Computed values

crystal	symmetry	case	theory	remark	eigenvalue of A(²⁹Si) closest to zero [MHz]	median-magnitude eigenvalue of A(²⁹Si) [MHz]	²⁹Si A-tensor eigenvalue of greatest magnitude [MHz]
diamond cubic Si	Fd-3m	interstitial Ru, charge -1, spin 1/2, about D2d symmetry, nucleus: Si with 4 Si at 2.31 to 2.35 Å, 4.75 Å from the atom with the most spin, mean of 4 alike	HSE	the isotropic part lacks core polarization	4.37	4.58	4.62